We ran rev-vdW-DF2 on CH2CH2OH* on CO-precovered Mo(110), 10.7 CO nm⁻² (1.12 nm² of surface per periodic cell) and found that its shortest bond from adsorbate C to surface Mo is 2.34 Å, its shortest bond from adsorbate H to surface Mo is 2.15 Å, its shortest bond from adsorbate O to surface Mo is 2.25 Å, its longest C-H bond length within the adsorbate is 1.12 Å, its C-C bond length within the adsorbate is 1.50 Å and its C-O bond length within the adsorbate is 1.49 Å.